[harmonic transition-state theory on rev-vdW-DF2] CHC(O)O(ads) → CC(O)O(ads) + H(ads) on the Ir(100) surface (remark: this method missed its lab check on barriers): log10 k_fwd (s⁻¹) at 200 °C = 3.5, log10 k_fwd (s⁻¹) at 300 °C = 5.2, log10 k_fwd (s⁻¹) at 400 °C = 6.5, 300 °C reverse rate constant per site at unit coverages, log10(k/s⁻¹) = 5.5
[harmonic transition-state theory on r2SCAN+rVV10//rev-vdW-DF2] reaction Ru(C2H5)(Cp)* → Ru(Cp)* + C2H5* on Ru(10-11) (remark: the same calculation in rev-vdW-DF2 missed its lab check on barriers; an adsorbate's ring lies on the surface, and has nearly left its metal; the barrier may be too low, as DFT didn't follow the whole path; the barrier may be far too high, as the path may not begin at the reactant's lowest pose): log10 k_fwd (s⁻¹) at 200 °C = 6.2, log10 k_fwd (s⁻¹) at 300 °C = 7.3, log10 k_fwd (s⁻¹) at 400 °C = 8.0